Q: What does DFT-LDA give for a nanosheet of WSSe (space group R3m) (1 monolayer) (remark: doubtful)?
A: The ionization potential is 5.33 eV.

Q: What does AM05 give for the (111) surface of C (space group Fd-3m) (10.3 Å film, hydrogen-capped)?
A: The ionization potential is 3.45 eV.